Simulation summary

At the r²SCAN level, BaSrAuSi<sub>3</sub> (space group Fmmm, No. 69) shows an unscreened Drude plasma energy of 1.62 eV, a smallest principal value of unscreened ħω_p of 1.25 eV, an energy of the lowest-lying plasmon of 11.92 eV, a solar-weighted absorptance of an optically thick sample of 59 %, a visible transmittance T<sub>vis</sub> at a film thickness of 10 nm of 29 % and a width of the energy range where the principal components of Re ε differ in sign of 0.00 eV.
At the r²SCAN level, MgPd<sub>3</sub>B (space group C2, No. 5) shows a distance between the nearest palladium and boron atoms of 2.09 Å and a distance between the nearest magnesium and palladium atoms of 2.65 Å.
At the r²SCAN+rVV10 level, LiCdPSe<sub>4</sub> (space group I-4, No. 82) shows a distance between the nearest phosphorus and selenium atoms of 2.21 Å, a distance between the nearest lithium and selenium atoms of 2.52 Å and a distance between the nearest cadmium and selenium atoms of 2.64 Å.
According to r²SCAN+U, Fr<sub>3</sub>WF<sub>7</sub> (space group P4/mbm, No. 127) has an average Fr Bader charge of 0.94 e, an average W Bader charge of 2.72 e and an average F Bader charge of -0.79 e.
At the r²SCAN level, CaIrIn5 (space group P4/mmm) shows an interband imaginary permittivity ε″ at 0.5 eV of 33, an interband imaginary permittivity ε″ at 0.75 eV of 31, an interband imaginary permittivity ε″ at 1 eV of 35, an interband imaginary permittivity ε″ at 1.25 eV of 39, an interband imaginary permittivity ε″ at 1.5 eV of 36 and an interband imaginary permittivity ε″ at 2 eV of 21.
At the r²SCAN level, TiFeRuSn (space group F-43m, No. 216) shows a B/G of 1.64, a longitudinal wave speed c<sub>L</sub> of 5.91 km s⁻¹, a transverse elastic wave velocity v<sub>t</sub> of 3.43 km s⁻¹, an average elastic wave velocity v<sub>m</sub> of 3.81 km s⁻¹, a Debye temperature of 464 K and a minimum lattice thermal conductivity of 1.2 W/m-K.
At the r²SCAN level, Nd<sub>4</sub>MgRu (space group F-43m, No. 216) shows a volume of 29.2 Å3/atom.
At the r²SCAN+rVV10 level, NaTl<sub>3</sub>Pa<sub>2</sub>S<sub>6</sub> (space group C2/m, No. 12) shows a distance between the nearest protactinium and sulfur atoms of 2.57 Å, a distance between the nearest sodium and sulfur atoms of 2.85 Å and a distance between the nearest thallium and sulfur atoms of 3.14 Å.